Calculated properties

formula, space group, case, measured, theory, remark, result
CsMg3ZnPAs2, Pmm2, -1% (010) biaxial strain, -, DFT-LDA, -, hole effective mass mh* harmonically averaged over directions 0.377 m_e
CaZn2Ga, R-3m, same cell size and shape as CaCu2Ga, -, DFT (r2SCAN), -, N(E) within ~0.2 eV of EF 0.402 states/eV per atom; ⟨vF⟩ 7.199 10⁵ m/s; Hill shear modulus 30.60 GPa; E_VRH 80.11 GPa; elastic modulus C11 158.3 GPa; elastic modulus C12 53.12 GPa
BaAg2HfSe4, I222, -, -, DFT (PBEsol), -, lattice parameter along the a axis 6.699 Å; lattice constant b 7.571 Å; cell length c 8.488 Å; ρ_calc 6.538 g/cm³; nearest-neighbor distance averaged over all atoms 2.627 Å
ordered CoGa0.8Al0.2, P4/mmm, [110] axis strained uniaxially by +1.5%, -, PET-OMat-S (machine-learned potential), -, elastic strain energy 1.533 meV atom⁻¹; σ_uniaxial (tensile > 0) 2.831 GPa
Pb2SnHgSe4, P2/m, -, -, MACE-MPA-0 (machine-learned potential), -, Hill shear modulus 10.27 GPa; E_VRH 28.66 GPa; νH 0.396; vL (polycrystal) 2.757 km/s; vt (polycrystal) 1.145 km/s; elastic Debye temperature θD 127.3 K
WS2, -, "two-dimensional structure, in-plane εxx = εyy = +1%", -, PET-OMat-S (machine-learned potential), without LO-TO splitting, highest Γ-point phonon frequency 421 1/cm
CaCo2As2, I4/mmm, on the lattice of YCo2As2, -, HSE03, -, theoretical electronic band gap 0.0 eV
Ni5Si, Cmmm, spin-unpolarized, -, DFT (PBEsol), -, volume per atom 10 Å³/atom
ordered ZnSe0.5Te0.5, R3m, -, "ZnSe0.5Te0.5 (alloy, F-43m): band gap 2.12 eV", hybrid DFT (HSE06), -, theoretical electronic band gap 1.6 eV
Mg3CdPbSeTe4, Cm, -, -, evGW0@r²SCAN, -, theoretical direct band gap 2.688 eV
Pd5SnGa, P4/mmm, -, -, PET-OMAD-S (machine-learned potential), -, K0 157 GPa
CdCrRh4Ga2, P4/mmm, -, -, DFT (PBEsol), -, theoretical electronic band gap 0.0 eV
Ir7Mn2, P-31m, -, -, hybrid DFT (HSE06), not the ground state; doubtful, volume per atom 14 Å³/atom
InAl5PSb5, P3m1, -, -, DFT (PBEsol), -, formation enthalpy -0.1 eV atom⁻¹
double perovskite Ba2CdWO6, Fm-3m, -, -, DFT (r2SCAN), -, theoretical direct band gap 3.670 eV
MnCo4Ni4, I4/mmm, -, -, DFT (PBEsol), without LO-TO splitting, highest Γ-point phonon frequency 271 1/cm